r2SCAN predicts that Ba3MgZn3 in Cmcm, orthorhombic has an electrons per atom (filled shells, Ba 5p) of 6.0, a band centre from the Fermi level (filled shells, Ba 5p) of -14.30 eV, an electrons per atom (filled shells, Zn 3d) of 10 and a band centre from the Fermi level (filled shells, Zn 3d) of -7.26 eV.